Relaxed structures from a DFT study of Al on W's site beside a vacancy of S in free-standing monolayer 2H-WS2

They can include metastable forms and reference structures, such as a clean host or a free molecule. Learned potentials proposed many of the starting structures, and made any amorphous part.

A slab (AlS71W35, charge -2, net moment 3 μB), relaxed in r2SCAN+rVV10:
107
Lattice="19.0199 0 0 -9.5099 16.4717 0 0 0 19" pbc="T T F"
S 15.802 1.841 7.945
S 3.23 1.85 7.941
S -1.586 4.645 7.935
S 1.588 4.638 7.937
S -7.811 15.512 7.856
S 7.803 15.506 7.86
S 6.37 1.833 8
S 9.511 1.83 8.019
S 12.655 1.832 8
S 4.766 4.593 8.008
S 7.93 4.579 8.022
S 11.092 4.578 8.022
S 14.256 4.591 8.008
S -3.175 7.342 8.006
S 0.001 7.336 8.013
S 3.175 7.341 8.004
S 6.341 7.324 8.018
S 9.511 7.319 8.022
S 12.68 7.323 8.018
S -4.747 10.063 8.011
S -1.581 10.069 8.013
S 1.58 10.069 8.013
S 4.745 10.06 8.01
S 7.917 10.053 8.005
S 11.103 10.053 8.006
S -6.313 12.782 7.97
S -3.151 12.799 8.004
S -0.001 12.804 8.012
S 3.148 12.796 8.002
S 6.309 12.776 7.968
S 9.511 12.774 7.953
S -4.689 15.536 7.958
S -1.567 15.549 8.007
S 1.566 15.549 8.008
S 4.682 15.531 7.959
S 0.002 1.717 8.3
Al 9.511 16.113 9.281
W 3.246 0.01 9.483
W 4.772 2.738 9.549
W 14.253 2.736 9.549
W 1.704 2.837 9.487
W 17.328 2.85 9.483
W 0.003 5.482 9.546
W -4.745 13.723 9.544
W 4.741 13.718 9.544
W 7.914 13.684 9.496
W 11.102 13.69 9.497
W 6.261 16.462 9.485
W 7.931 2.744 9.58
W 11.093 2.743 9.58
W -3.16 5.511 9.556
W 3.158 5.512 9.555
W 6.343 5.496 9.578
W 9.511 5.492 9.586
W 12.679 5.495 9.578
W -4.754 8.242 9.579
W -1.588 8.245 9.574
W 1.59 8.245 9.574
W 4.753 8.241 9.578
W 7.924 8.237 9.579
W 11.097 8.237 9.579
W -6.33 10.984 9.564
W -3.165 10.98 9.575
W -0.001 10.981 9.58
W 3.163 10.978 9.575
W 6.328 10.981 9.563
W 9.509 10.979 9.551
W -1.579 13.723 9.573
W 1.578 13.721 9.573
W -3.154 16.463 9.558
W -0.001 16.467 9.578
W 3.152 16.464 9.559
S 7.958 15.647 10.961
S -7.972 15.663 10.962
S 3.139 1.809 11.082
S 6.337 1.823 11.129
S 9.511 1.826 11.144
S 12.687 1.823 11.129
S 15.894 1.805 11.075
S -1.572 4.561 11.122
S 1.577 4.556 11.121
S 4.745 4.572 11.117
S 7.922 4.575 11.144
S 11.1 4.575 11.144
S 14.277 4.569 11.118
S -3.167 7.322 11.136
S 0.001 7.309 11.119
S 3.167 7.321 11.137
S 6.338 7.324 11.142
S 9.51 7.327 11.144
S 12.682 7.323 11.142
S -4.756 10.075 11.138
S -1.585 10.067 11.143
S 1.583 10.066 11.142
S 4.754 10.073 11.138
S 7.925 10.079 11.126
S 11.094 10.08 11.126
S -6.353 12.835 11.104
S -3.176 12.816 11.127
S -0.001 12.81 11.141
S 3.173 12.812 11.128
S 6.35 12.83 11.104
S 9.51 12.833 11.081
S 4.751 15.55 11.102
S -4.758 15.556 11.099
S -1.587 15.553 11.136
S 1.585 15.552 11.136

A slab (AlS71W35, charge -2, net moment 1 μB), relaxed in HSE06:
107
Lattice="18.9535 0 0 -9.4768 16.4142 0 0 0 19" pbc="T T F"
S -7.781 15.44 7.856
S 7.782 15.44 7.857
S 6.33 1.835 8.007
S 9.477 1.83 8.024
S 12.624 1.834 8.007
S 3.179 1.863 7.952
S 15.774 1.863 7.951
S -1.593 4.576 7.965
S 1.593 4.576 7.965
S 4.744 4.579 8.017
S 7.899 4.566 8.031
S 11.055 4.566 8.031
S 14.209 4.579 8.017
S -3.158 7.299 8.018
S 0 7.307 8.008
S 3.158 7.299 8.018
S 6.316 7.296 8.029
S 9.477 7.293 8.032
S 12.638 7.296 8.029
S -4.726 10.018 8.017
S -1.576 10.03 8.016
S 1.575 10.03 8.016
S 4.726 10.018 8.017
S 7.889 10.015 8.013
S 11.065 10.015 8.013
S -6.284 12.728 7.97
S 6.284 12.728 7.97
S 9.476 12.73 7.965
S -3.141 12.755 8.005
S 0 12.761 8.013
S 3.141 12.755 8.005
S -4.683 15.489 7.961
S -1.565 15.5 8.008
S 1.565 15.5 8.008
S 4.683 15.489 7.961
S 0 1.69 8.176
Al 9.477 16.051 9.275
W 3.219 0.033 9.472
W 15.735 0.033 9.472
W 4.733 2.745 9.55
W 14.221 2.744 9.55
W -1.587 2.787 9.492
W 1.586 2.788 9.492
W 0 5.463 9.543
W 7.874 13.635 9.496
W 11.079 13.635 9.496
W -4.732 13.675 9.541
W 4.732 13.675 9.541
W 9.477 -0.001 9.574
W 7.896 2.737 9.58
W 11.058 2.737 9.58
W -3.144 5.476 9.571
W 3.144 5.477 9.572
W 6.316 5.476 9.585
W 9.477 5.473 9.59
W 12.638 5.476 9.585
W -4.731 8.206 9.583
W -1.579 8.208 9.573
W 1.578 8.208 9.573
W 4.731 8.206 9.583
W 7.894 8.207 9.584
W 11.059 8.207 9.584
W -6.303 10.94 9.564
W -3.152 10.94 9.573
W 0 10.942 9.575
W 3.152 10.94 9.573
W 6.303 10.94 9.564
W 9.477 10.939 9.553
W -1.574 13.677 9.568
W 1.574 13.677 9.569
W -3.15 16.408 9.554
W 3.15 16.408 9.554
S -7.94 15.589 10.951
S 7.941 15.589 10.951
S 3.099 1.821 11.061
S 6.3 1.819 11.118
S 9.477 1.822 11.136
S 12.654 1.819 11.119
S 15.855 1.821 11.061
S -1.543 4.529 11.115
S 1.542 4.529 11.115
S 4.725 4.554 11.126
S 7.892 4.557 11.143
S 11.061 4.557 11.143
S 14.229 4.553 11.126
S -3.148 7.289 11.137
S 0 7.278 11.117
S 3.147 7.289 11.137
S 6.313 7.299 11.143
S 9.477 7.301 11.144
S 12.641 7.299 11.143
S -4.734 10.036 11.133
S -1.577 10.03 11.134
S 1.577 10.03 11.134
S 4.733 10.036 11.133
S 7.896 10.045 11.124
S 11.057 10.045 11.124
S -6.323 12.784 11.101
S -3.165 12.774 11.118
S 0 12.768 11.131
S 3.165 12.774 11.118
S 6.323 12.784 11.101
S 9.477 12.792 11.071
S -4.756 15.513 11.085
S -1.585 15.502 11.126
S 1.584 15.502 11.126
S 4.756 15.513 11.085

A slab (AlS71W35, charge +1), relaxed in rev-vdW-DF2:
107
Lattice="19.0394 0 0 -9.5197 16.4886 0 0 0 19" pbc="T T F"
S -7.796 15.501 7.826
S 7.796 15.501 7.827
S -1.611 4.642 7.943
S 1.611 4.642 7.943
S 9.52 12.747 7.926
S -4.696 15.551 7.948
S 4.696 15.551 7.948
S 9.52 1.84 8.01
S 3.171 1.853 7.962
S 6.354 1.851 7.992
S 12.686 1.851 7.992
S 15.868 1.854 7.962
S 4.77 4.594 8.008
S 7.935 4.585 8.02
S 11.105 4.585 8.021
S 14.269 4.593 8.009
S -3.182 7.343 8.01
S 3.182 7.343 8.01
S 6.348 7.324 8.015
S 9.52 7.315 8.017
S 12.692 7.324 8.016
S 0 7.352 8.001
S 7.923 10.043 7.997
S 11.116 10.043 7.997
S -4.751 10.061 8.003
S -1.585 10.081 8.004
S 1.585 10.081 8.004
S 4.751 10.061 8.003
S -6.318 12.775 7.96
S -3.157 12.812 7.992
S 0 12.823 8.001
S 3.157 12.812 7.992
S 6.318 12.775 7.96
S -1.574 15.576 7.999
S 1.574 15.576 7.999
S 0 1.678 8.318
Al 9.519 15.987 9.267
W -1.587 2.894 9.497
W 1.587 2.893 9.496
W -4.755 13.736 9.547
W 4.755 13.736 9.547
W 7.941 13.677 9.492
W 11.098 13.677 9.493
W -6.293 16.47 9.479
W 6.293 16.471 9.479
W 6.348 0.009 9.561
W 9.52 0.006 9.581
W 12.692 0.009 9.561
W 7.931 2.748 9.588
W 11.108 2.748 9.588
W 4.752 2.751 9.561
W 14.288 2.751 9.561
W -3.17 5.51 9.588
W 0 5.494 9.557
W 3.17 5.51 9.588
W 6.345 5.5 9.595
W 9.52 5.493 9.599
W 12.695 5.5 9.595
W 4.762 8.244 9.591
W 7.933 8.233 9.591
W 11.106 8.233 9.591
W 14.277 8.244 9.592
W -1.591 8.254 9.582
W 1.591 8.254 9.582
W -6.337 10.978 9.57
W -3.173 10.991 9.58
W 0 10.995 9.582
W 3.173 10.991 9.58
W 6.337 10.978 9.569
W 9.52 10.968 9.556
W -1.584 13.741 9.575
W 1.584 13.741 9.575
S 7.961 15.649 10.98
S -7.961 15.65 10.98
S 3.064 1.835 11.076
S 6.325 1.831 11.15
S 15.976 1.835 11.076
S 0 7.325 11.144
S -6.365 12.835 11.117
S -3.181 12.832 11.145
S 3.181 12.832 11.145
S 6.364 12.834 11.116
S 9.52 12.82 11.103
S -4.77 15.578 11.113
S -1.595 15.578 11.148
S 1.595 15.578 11.148
S 4.77 15.578 11.113
S 9.52 1.83 11.165
S 12.715 1.831 11.15
S -1.56 4.594 11.164
S 1.561 4.594 11.164
S 4.752 4.57 11.155
S 7.929 4.576 11.171
S 11.11 4.576 11.171
S 14.288 4.57 11.155
S -3.171 7.336 11.166
S 3.172 7.336 11.166
S 6.346 7.329 11.173
S 9.52 7.325 11.173
S 12.693 7.329 11.174
S -4.761 10.082 11.161
S -1.587 10.082 11.16
S 1.587 10.082 11.16
S 4.761 10.082 11.161
S 7.933 10.077 11.15
S 11.106 10.077 11.15
S 0 12.83 11.156

A slab (AlS161W80, charge +1), relaxed in r2SCAN+rVV10:
242
Lattice="28.5298 0 0 -14.2649 24.7075 0 0 0 19" pbc="T T F"
S -12.542 23.714 7.809
S 12.542 23.714 7.809
S -1.611 4.657 7.933
S 1.611 4.657 7.933
S 14.265 20.955 7.911
S -9.438 23.766 7.943
S 9.438 23.766 7.943
S 9.517 1.838 8.037
S 19.013 1.838 8.037
S 3.161 1.852 7.956
S 6.349 1.852 7.995
S 22.181 1.852 7.995
S 25.369 1.853 7.956
S 4.771 4.6 8.011
S 7.933 4.588 8.04
S 20.597 4.588 8.04
S 23.759 4.6 8.011
S 6.35 7.336 8.041
S 22.179 7.336 8.041
S -3.187 7.356 8.024
S 0 7.369 8.009
S 3.187 7.356 8.024
S -4.762 10.082 8.047
S -1.589 10.093 8.034
S 1.589 10.093 8.034
S 4.762 10.082 8.047
S 0 12.825 8.049
S -7.917 15.542 8.043
S 7.917 15.542 8.043
S 11.087 15.53 8.035
S 14.265 15.524 8.029
S 17.443 15.53 8.035
S -4.751 15.555 8.05
S 4.75 15.555 8.05
S -9.491 18.269 8.012
S -6.328 18.29 8.034
S -3.164 18.301 8.048
S 3.164 18.301 8.048
S 6.328 18.29 8.034
S 9.491 18.269 8.012
S 12.666 18.251 7.995
S 15.863 18.251 7.995
S -11.06 20.984 7.952
S -7.899 21.025 8.002
S -4.742 21.043 8.033
S -1.582 21.049 8.049
S 1.582 21.049 8.049
S 4.742 21.043 8.033
S 7.899 21.025 8.001
S 11.06 20.984 7.952
S -6.316 23.793 8.015
S -3.161 23.796 8.042
S 3.161 23.796 8.042
S 6.316 23.793 8.015
S 12.682 1.835 8.055
S 15.848 1.835 8.055
S 11.099 4.58 8.055
S 14.265 4.578 8.062
S 17.431 4.58 8.055
S 9.515 7.324 8.057
S 12.681 7.319 8.065
S 15.848 7.319 8.065
S 19.015 7.324 8.057
S 7.929 10.068 8.057
S 11.096 10.06 8.062
S 14.265 10.057 8.063
S 17.433 10.06 8.062
S 20.601 10.068 8.057
S -6.34 12.812 8.053
S -3.171 12.822 8.05
S 3.171 12.822 8.05
S 6.34 12.812 8.053
S 9.508 12.8 8.054
S 12.678 12.794 8.053
S 15.852 12.794 8.053
S 19.022 12.8 8.054
S -1.584 15.562 8.053
S 1.584 15.562 8.053
S 0 18.305 8.052
S 0 23.796 8.052
S 0 1.667 8.324
Al 14.265 24.191 9.234
W 6.339 0.009 9.549
W 22.19 0.009 9.549
W 4.742 2.753 9.543
W 23.788 2.753 9.543
W -1.573 2.915 9.467
W 1.573 2.915 9.467
W 0 5.502 9.539
W 14.265 19.184 9.535
W 12.69 21.889 9.463
W 15.84 21.889 9.463
W -9.506 21.952 9.531
W 9.506 21.952 9.531
W -11.042 24.679 9.452
W 11.042 24.679 9.452
W 9.511 0.005 9.595
W 12.68 0.003 9.614
W 15.85 0.003 9.614
W 19.019 0.005 9.595
W 7.916 2.746 9.589
W 11.091 2.748 9.613
W 14.265 2.747 9.621
W 17.439 2.748 9.613
W 20.614 2.746 9.589
W -3.168 5.512 9.576
W 3.168 5.512 9.576
W 6.338 5.501 9.595
W 9.51 5.492 9.615
W 12.68 5.489 9.625
W 15.85 5.489 9.625
W 19.02 5.492 9.615
W 22.192 5.501 9.595
W -4.762 8.248 9.603
W 4.762 8.248 9.603
W 7.926 8.237 9.618
W 11.095 8.233 9.626
W 14.265 8.232 9.629
W 17.435 8.233 9.626
W 20.604 8.237 9.618
W -1.592 8.257 9.584
W 1.592 8.257 9.584
W -6.342 10.985 9.618
W -3.172 10.99 9.609
W 0 10.991 9.604
W 3.172 10.99 9.609
W 6.342 10.985 9.618
W 9.511 10.977 9.623
W 12.68 10.974 9.624
W 15.85 10.974 9.624
W 19.019 10.977 9.623
W -7.925 13.723 9.616
W -4.755 13.729 9.616
W -1.585 13.733 9.615
W 1.585 13.733 9.615
W 4.755 13.729 9.616
W 7.925 13.723 9.615
W 11.093 13.715 9.612
W 14.265 13.714 9.61
W 17.437 13.715 9.612
W -9.506 16.46 9.596
W -6.338 16.469 9.607
W -3.17 16.475 9.615
W 0 16.476 9.617
W 3.17 16.475 9.615
W 6.338 16.469 9.607
W 9.506 16.46 9.596
W 12.679 16.45 9.585
W 15.851 16.45 9.585
W -7.924 19.208 9.581
W -4.754 19.218 9.602
W -1.585 19.221 9.614
W 1.585 19.221 9.614
W 4.754 19.218 9.602
W 7.924 19.208 9.58
W 11.085 19.193 9.553
W 17.445 19.193 9.554
W -6.339 21.96 9.579
W -3.172 21.965 9.605
W 0 21.966 9.614
W 3.172 21.965 9.605
W 6.339 21.96 9.579
S -12.709 23.863 10.936
S 12.709 23.862 10.936
S 3.043 1.833 11.031
S 25.487 1.833 11.031
S 6.302 1.829 11.126
S 22.228 1.829 11.126
S -1.554 4.594 11.134
S 1.554 4.594 11.134
S 4.74 4.563 11.131
S 23.79 4.564 11.131
S 0 7.321 11.125
S -9.516 18.304 11.143
S 9.516 18.304 11.143
S 12.682 18.299 11.121
S 15.848 18.299 11.121
S 14.265 21.037 11.063
S -11.118 21.053 11.082
S -7.944 21.052 11.126
S 7.944 21.052 11.126
S 11.118 21.052 11.082
S -9.527 23.795 11.08
S -6.36 23.798 11.135
S 6.36 23.798 11.135
S 9.527 23.795 11.08
S 9.492 1.83 11.163
S 12.674 1.83 11.179
S 15.856 1.83 11.179
S 19.038 1.83 11.163
S 7.912 4.57 11.162
S 11.088 4.572 11.182
S 14.265 4.572 11.188
S 17.441 4.572 11.182
S 20.618 4.57 11.162
S -3.168 7.328 11.151
S 3.168 7.328 11.151
S 6.335 7.319 11.172
S 9.506 7.316 11.184
S 12.678 7.317 11.191
S 15.852 7.317 11.191
S 19.024 7.316 11.184
S 22.195 7.319 11.172
S -4.753 10.07 11.174
S -1.584 10.069 11.164
S 1.584 10.069 11.164
S 4.753 10.07 11.174
S 7.923 10.065 11.184
S 11.094 10.063 11.189
S 14.265 10.062 11.19
S 17.436 10.063 11.189
S 20.607 10.065 11.184
S -6.34 12.814 11.181
S -3.169 12.815 11.178
S 0 12.814 11.175
S 3.169 12.815 11.178
S 6.34 12.814 11.181
S 9.51 12.81 11.181
S 12.68 12.809 11.18
S 15.85 12.809 11.18
S 19.02 12.81 11.181
S -7.927 15.559 11.171
S -4.757 15.561 11.177
S -1.586 15.562 11.179
S 1.586 15.562 11.179
S 4.757 15.561 11.177
S 7.927 15.559 11.171
S 11.097 15.556 11.162
S 14.265 15.554 11.158
S 17.433 15.556 11.162
S -6.348 18.308 11.16
S -3.175 18.308 11.174
S 0 18.308 11.178
S 3.175 18.308 11.174
S 6.348 18.308 11.16
S -4.767 21.053 11.159
S -1.59 21.053 11.174
S 1.59 21.053 11.174
S 4.767 21.053 11.159
S -3.179 23.796 11.168
S 0 23.795 11.177
S 3.179 23.796 11.168

A slab (AlS71W35, net moment 1 μB), relaxed in rev-vdW-DF2:
107
Lattice="19.0394 0 0 -9.5197 16.4886 0 0 0 19" pbc="T T F"
S -7.809 15.503 7.833
S 7.808 15.503 7.833
S 3.185 1.855 7.949
S 15.855 1.855 7.95
S -1.611 4.626 7.947
S 1.611 4.626 7.947
S 9.52 12.761 7.935
S -4.699 15.552 7.943
S 4.699 15.553 7.943
S 6.355 1.849 7.986
S 9.52 1.84 8.004
S 12.684 1.849 7.986
S 4.768 4.597 8.004
S 7.935 4.586 8.014
S 11.105 4.586 8.015
S 14.271 4.597 8.004
S -3.179 7.34 8.005
S 0 7.347 7.996
S 3.179 7.34 8.005
S 6.346 7.326 8.012
S 9.52 7.32 8.014
S 12.693 7.326 8.012
S 7.925 10.049 7.995
S 11.115 10.049 7.995
S -4.751 10.062 8
S -1.584 10.078 8
S 1.584 10.078 8
S 4.751 10.062 7.999
S -6.318 12.778 7.956
S -3.157 12.811 7.987
S 0 12.821 7.995
S 3.157 12.811 7.987
S 6.318 12.778 7.956
S -1.573 15.574 7.991
S 1.573 15.574 7.991
S 0 1.676 8.318
Al 9.519 16.003 9.292
W -1.6 2.858 9.495
W 1.6 2.858 9.495
W -4.755 13.735 9.542
W 4.755 13.735 9.542
W 7.929 13.682 9.496
W 11.111 13.682 9.497
W -6.29 16.486 9.474
W 6.29 16.486 9.474
W 6.352 0.004 9.553
W 9.52 0.004 9.573
W 12.688 0.004 9.553
W 7.931 2.749 9.581
W 11.108 2.749 9.581
W 4.756 2.754 9.555
W 14.284 2.754 9.555
W -3.168 5.511 9.583
W 0 5.494 9.554
W 3.168 5.511 9.583
W 6.345 5.5 9.589
W 9.52 5.495 9.593
W 12.694 5.5 9.589
W -4.759 8.244 9.587
W 4.759 8.244 9.587
W 7.932 8.237 9.587
W 11.108 8.237 9.587
W -1.589 8.251 9.577
W 1.589 8.251 9.577
W -6.336 10.982 9.566
W -3.17 10.99 9.575
W 0 10.994 9.576
W 3.17 10.99 9.574
W 6.336 10.982 9.566
W 9.52 10.974 9.556
W -1.584 13.741 9.568
W 1.584 13.741 9.568
S -7.955 15.648 10.985
S 7.955 15.648 10.985
S 3.091 1.83 11.077
S 6.328 1.829 11.141
S 12.711 1.829 11.141
S 15.949 1.83 11.077
S 4.751 4.572 11.149
S 14.288 4.572 11.149
S 0 7.322 11.14
S 7.933 10.08 11.146
S 11.107 10.08 11.147
S -6.358 12.835 11.117
S -3.18 12.832 11.138
S 0 12.83 11.148
S 3.18 12.832 11.138
S 6.357 12.835 11.117
S 9.52 12.828 11.101
S -4.77 15.58 11.105
S -1.593 15.576 11.141
S 1.593 15.576 11.141
S 4.77 15.58 11.105
S 9.52 1.83 11.156
S -1.56 4.58 11.151
S 1.561 4.58 11.151
S 7.93 4.576 11.164
S 11.11 4.576 11.164
S -3.169 7.333 11.162
S 3.169 7.333 11.161
S 6.344 7.329 11.167
S 9.52 7.328 11.167
S 12.695 7.329 11.167
S -4.758 10.083 11.155
S -1.586 10.081 11.154
S 1.586 10.081 11.154
S 4.758 10.082 11.155

A slab (AlS161W80, net moment 1 μB), relaxed in r2SCAN+rVV10:
242
Lattice="28.5298 0 0 -14.2649 24.7075 0 0 0 19" pbc="T T F"
S -12.552 23.722 7.818
S 12.552 23.722 7.817
S 3.182 1.853 7.944
S 25.348 1.853 7.944
S -1.612 4.634 7.942
S 1.611 4.634 7.942
S -11.06 20.992 7.948
S 11.06 20.992 7.948
S 14.265 20.974 7.919
S -9.44 23.77 7.94
S 9.44 23.77 7.94
S 6.354 1.849 7.991
S 9.52 1.838 8.029
S 12.683 1.835 8.045
S 15.847 1.835 8.045
S 19.01 1.838 8.029
S 22.176 1.849 7.991
S 4.769 4.601 8.007
S 7.934 4.588 8.032
S 11.1 4.581 8.048
S 17.43 4.581 8.048
S 20.596 4.588 8.032
S 23.761 4.601 8.007
S 6.349 7.335 8.036
S 9.515 7.325 8.05
S 19.015 7.325 8.05
S 22.181 7.335 8.036
S -3.183 7.35 8.018
S 0 7.357 8.004
S 3.183 7.35 8.018
S -4.76 10.079 8.04
S -1.588 10.087 8.028
S 1.588 10.087 8.028
S 4.76 10.078 8.04
S 7.928 10.068 8.049
S 20.602 10.068 8.049
S -6.339 12.811 8.045
S -3.17 12.819 8.042
S 0 12.822 8.04
S 3.17 12.819 8.042
S 6.339 12.811 8.045
S 9.508 12.803 8.047
S 12.679 12.798 8.046
S 15.851 12.798 8.046
S 19.022 12.803 8.047
S -7.916 15.544 8.035
S 7.916 15.544 8.035
S 11.087 15.535 8.028
S 14.265 15.532 8.024
S 17.443 15.535 8.028
S -4.75 15.554 8.041
S -1.583 15.559 8.043
S 1.583 15.56 8.044
S 4.75 15.554 8.041
S -9.491 18.274 8.006
S -6.326 18.29 8.025
S -3.163 18.299 8.038
S 0 18.302 8.042
S 3.163 18.299 8.038
S 6.326 18.29 8.026
S 9.491 18.273 8.006
S 12.668 18.261 7.991
S 15.862 18.261 7.991
S -7.898 21.027 7.995
S -4.74 21.042 8.024
S -1.58 21.047 8.039
S 1.581 21.047 8.039
S 4.74 21.042 8.024
S 7.898 21.026 7.995
S -6.312 23.791 8.005
S -3.159 23.794 8.033
S 0 23.795 8.042
S 3.159 23.794 8.033
S 6.312 23.791 8.005
S 14.265 4.579 8.053
S 12.681 7.321 8.057
S 15.848 7.321 8.057
S 11.096 10.062 8.055
S 14.265 10.06 8.056
S 17.434 10.062 8.055
S 0 1.667 8.33
Al 14.264 24.211 9.261
W 6.347 0.003 9.543
W 22.182 0.003 9.543
W 4.749 2.754 9.54
W 23.781 2.754 9.54
W -1.596 2.869 9.473
W 1.596 2.868 9.473
W 0 5.497 9.538
W -11.083 19.2 9.548
W 11.083 19.2 9.549
W 14.265 19.193 9.532
W 12.677 21.899 9.467
W 15.853 21.899 9.467
W -9.504 21.953 9.525
W 9.504 21.953 9.525
W -11.038 24.699 9.45
W 11.038 24.699 9.45
W 9.514 0.003 9.586
W 12.681 0.001 9.604
W 15.849 0.001 9.604
W 19.016 0.003 9.586
W 7.921 2.747 9.581
W 11.094 2.747 9.605
W 14.265 2.746 9.612
W 17.436 2.747 9.605
W 20.609 2.747 9.581
W -3.167 5.512 9.571
W 3.167 5.512 9.571
W 6.34 5.499 9.589
W 9.51 5.492 9.607
W 12.68 5.49 9.617
W 15.85 5.49 9.617
W 19.02 5.492 9.607
W 22.19 5.499 9.589
W -4.758 8.245 9.596
W -1.589 8.25 9.578
W 1.589 8.25 9.578
W 4.758 8.245 9.596
W 7.926 8.238 9.61
W 11.095 8.235 9.618
W 14.265 8.234 9.621
W 17.435 8.235 9.618
W 20.604 8.238 9.61
W -6.341 10.984 9.609
W -3.17 10.988 9.601
W 0 10.989 9.596
W 3.17 10.988 9.601
W 6.341 10.984 9.609
W 9.51 10.979 9.615
W 12.68 10.977 9.617
W 15.85 10.977 9.617
W 19.02 10.979 9.615
W -7.923 13.724 9.607
W -4.754 13.728 9.607
W -1.585 13.731 9.606
W 1.585 13.731 9.606
W 4.754 13.728 9.607
W 7.923 13.724 9.607
W 11.093 13.72 9.605
W 14.265 13.719 9.603
W 17.437 13.72 9.605
W -9.505 16.463 9.588
W -6.337 16.469 9.598
W -3.169 16.473 9.605
W 0 16.474 9.607
W 3.169 16.473 9.605
W 6.337 16.469 9.598
W 9.505 16.463 9.588
W 12.678 16.457 9.578
W 15.852 16.457 9.578
W -7.92 19.209 9.573
W -4.752 19.216 9.593
W -1.584 19.218 9.604
W 1.584 19.218 9.604
W 4.752 19.216 9.593
W 7.92 19.209 9.573
W -6.335 21.96 9.57
W -3.169 21.963 9.596
W 0 21.964 9.604
W 3.169 21.963 9.596
W 6.335 21.96 9.57
S -12.704 23.864 10.944
S 12.703 23.863 10.944
S 3.081 1.825 11.041
S 25.449 1.825 11.041
S 6.312 1.826 11.118
S 22.218 1.826 11.119
S -1.557 4.578 11.122
S 1.557 4.578 11.122
S 4.741 4.566 11.127
S 23.788 4.566 11.127
S -3.165 7.324 11.147
S 0 7.314 11.121
S 3.165 7.324 11.146
S -9.513 18.307 11.135
S 9.513 18.306 11.135
S 12.681 18.306 11.115
S 15.849 18.306 11.115
S 14.265 21.048 11.059
S -11.111 21.056 11.081
S -7.939 21.053 11.117
S -4.764 21.051 11.15
S 4.764 21.051 11.15
S 7.939 21.053 11.118
S 11.111 21.056 11.081
S -9.524 23.797 11.073
S -6.354 23.795 11.128
S 6.354 23.795 11.128
S 9.524 23.797 11.073
S 9.496 1.828 11.154
S 12.676 1.829 11.17
S 15.854 1.829 11.17
S 19.033 1.828 11.154
S 7.914 4.57 11.155
S 11.089 4.572 11.173
S 14.265 4.573 11.179
S 17.441 4.572 11.173
S 20.616 4.57 11.155
S 6.334 7.319 11.163
S 9.505 7.318 11.175
S 12.678 7.318 11.182
S 15.852 7.318 11.183
S 19.024 7.318 11.175
S 22.196 7.319 11.163
S -4.752 10.069 11.166
S -1.583 10.066 11.155
S 1.583 10.065 11.156
S 4.752 10.069 11.166
S 7.922 10.066 11.175
S 11.093 10.065 11.18
S 14.265 10.065 11.182
S 17.436 10.065 11.18
S 20.608 10.066 11.175
S -6.339 12.814 11.172
S -3.168 12.813 11.169
S 0 12.812 11.166
S 3.168 12.813 11.169
S 6.339 12.814 11.172
S 9.509 12.813 11.173
S 12.68 12.813 11.172
S 15.85 12.813 11.172
S 19.021 12.813 11.173
S -7.925 15.56 11.162
S -4.756 15.56 11.167
S -1.585 15.56 11.17
S 1.585 15.56 11.17
S 4.755 15.56 11.167
S 7.925 15.56 11.162
S 11.096 15.56 11.154
S 14.265 15.56 11.15
S 17.434 15.56 11.154
S -6.345 18.307 11.151
S -3.173 18.306 11.164
S 0 18.306 11.168
S 3.173 18.306 11.164
S 6.345 18.307 11.151
S -1.588 21.05 11.164
S 1.588 21.05 11.164
S -3.177 23.793 11.158
S 0 23.793 11.167
S 3.177 23.793 11.159

A slab (AlS71W35, charge -1), relaxed in rev-vdW-DF2:
107
Lattice="19.0394 0 0 -9.5197 16.4886 0 0 0 19" pbc="T T F"
S -7.816 15.502 7.838
S 7.816 15.502 7.84
S 3.198 1.859 7.931
S 15.841 1.859 7.935
S 1.61 4.609 7.949
S 9.519 12.78 7.948
S -4.704 15.554 7.939
S 4.704 15.555 7.942
S 6.357 1.848 7.98
S 9.521 1.84 7.999
S 12.683 1.848 7.984
S -1.611 4.609 7.951
S 4.768 4.601 7.996
S 7.936 4.588 8.008
S 11.105 4.588 8.01
S 14.272 4.6 8.001
S -3.176 7.336 8.001
S -0.001 7.339 7.991
S 3.176 7.337 7.998
S 6.346 7.33 8.008
S 9.52 7.326 8.012
S 12.694 7.329 8.01
S -4.75 10.062 7.997
S -1.583 10.074 7.995
S 1.583 10.074 7.994
S 4.75 10.063 7.997
S 7.926 10.058 7.994
S 11.113 10.058 7.995
S -6.313 12.78 7.951
S -3.156 12.81 7.982
S 0 12.819 7.989
S 3.156 12.811 7.983
S 6.313 12.78 7.952
S -1.572 15.572 7.982
S 1.574 15.572 7.984
S -0.001 1.668 8.316
Al 9.52 16.011 9.313
W 3.232 0.023 9.466
W 6.354 -0.001 9.545
W 12.685 -0.001 9.549
W 15.807 0.023 9.471
W -1.612 2.821 9.492
W 1.611 2.821 9.489
W 4.757 2.757 9.546
W 0 5.49 9.549
W -4.753 13.733 9.537
W 4.753 13.733 9.539
W 7.906 13.689 9.502
W 11.133 13.689 9.5
W 9.52 0.001 9.566
W 7.932 2.75 9.573
W 11.107 2.75 9.575
W 14.282 2.757 9.551
W -3.165 5.51 9.578
W 3.165 5.51 9.575
W 6.346 5.501 9.582
W 9.52 5.497 9.587
W 12.694 5.501 9.585
W -4.755 8.244 9.583
W -1.587 8.246 9.573
W 1.587 8.246 9.571
W 4.755 8.244 9.581
W 7.93 8.242 9.583
W 11.109 8.242 9.584
W -6.333 10.986 9.564
W -3.167 10.989 9.57
W 0 10.992 9.57
W 3.167 10.989 9.569
W 6.333 10.986 9.564
W 9.519 10.983 9.556
W -1.582 13.74 9.561
W 1.583 13.74 9.562
S -7.951 15.646 10.986
S 7.953 15.646 10.988
S 3.113 1.828 11.078
S 6.33 1.828 11.131
S 9.519 1.83 11.147
S 12.708 1.828 11.135
S 15.927 1.828 11.082
S -1.56 4.564 11.138
S 1.561 4.563 11.136
S 4.751 4.574 11.141
S 14.288 4.574 11.145
S 0.001 7.315 11.135
S -1.583 10.078 11.148
S 1.584 10.077 11.148
S 4.755 10.081 11.15
S 7.932 10.085 11.143
S 11.107 10.086 11.143
S -6.346 12.835 11.12
S -3.177 12.831 11.131
S 0 12.828 11.141
S 3.176 12.831 11.132
S 6.347 12.835 11.121
S 9.52 12.842 11.094
S -4.773 15.583 11.094
S -1.593 15.575 11.134
S 1.591 15.575 11.136
S 4.772 15.582 11.098
S 7.929 4.576 11.156
S 11.109 4.577 11.158
S -3.165 7.33 11.158
S 3.166 7.329 11.155
S 6.342 7.33 11.159
S 9.519 7.331 11.161
S 12.697 7.331 11.162
S -4.755 10.082 11.151
